GaN, interstitial Mo, charge +2, spin 1, about Cs symmetry, nucleus: Ga with 4 N at 1.94 to 1.96 Å, 3.68 Å from the atom with the most spin, mean of 2 alike; DD-PBE0 on HSE06 geometries (remark: the isotropic part lacks core polarization); Fermi contact term for ⁶⁹Ga 30.4 MHz; Ga-69 dipolar hyperfine constant A_dip (A∥ = A_iso + 2A_dip) 1.78 MHz